Cu(CH3C(O)CHC(CH2)O)(P(CH3)3) adsorbed on Al/Cu-terminated η2-CuAl(001) (axes b < c < a); optB88-vdW//rev-vdW-DF2 (remark: the same calculation in rev-vdW-DF2 missed its lab check; a bond is so stretched that an adsorbate may be little more than its pieces); formation energy relative to Cu(s), CH₄(g), H₂O(g), PH₃(g) and H₂(g) 2.81 eV